Simulation summary

- TaNb2Au6 [R-3m], at 2 GPa: PBEsol lowest optical phonon frequency at Γ (imaginary shown as negative) 53.48 cm-1
- AuTi<sub>3</sub> [P4/mmm, No. 123], on the lattice of Ti3Cu: MACE-MPA-0 (machine-learned potential) lowest optical phonon frequency at Γ (imaginary shown as negative) 112.2 cm-1
- Al<sub>2</sub>PAs [C2/m, No. 12]: PET-OMAD-S (machine-learned potential) lowest optical phonon frequency at Γ (imaginary shown as negative) 49.04 cm-1, directionally averaged lattice thermal conductivity κ<sub>L</sub> at 300 K 19.90 W/(m K), mean phonon thermal conductivity κ<sub>ph</sub> at 300 K, excluding phonon-isotope scattering 19.90 W/(m K)
- GeSi5C2 [Pmm2], +2.4% uniaxial strain along [100]: r²SCAN lowest optical phonon frequency at Γ (imaginary shown as negative) 111.6 cm-1